At the r2SCAN+rVV10 level, Pb(111) in contact with Ti-terminated 211 MAX-structured Ti2SnC(0001) shows a work of separation (WoS) of 2.75 J m⁻², a work of adhesion (capped at twice the metal surface energy) of 0.931 J m⁻², a Young's contact angle of 0 degrees and an interfacial separation of 2.43 angstrom. According to r2SCAN+rVV10 with HSE06 band edges, a WSTe/WSeTe heterobilayer has a conduction band offset of the top layer with respect to the bottom layer of 0.196 eV.